DFT results

Calculations on Sr2Ni3RuGe4 (C222) with HSE06 hybrid DFT (remark: doubtful: the cell and its end members may not have kept one structure) yield a ΔE_mix vs. I4/mmm SrRu2Ge2 and I4/mmm SrNi2Ge2 of -7.271 meV atom⁻¹.